DFT results

Fm-3m CdO(100) on P42/mnm TiO2(100) by r2SCAN+rVV10 with HSE06 band edges => valence band offset Ev(CdO) − Ev(TiO₂) 1.00 eV, conduction band offset Ec(CdO) − Ec(TiO₂) -1.49 eV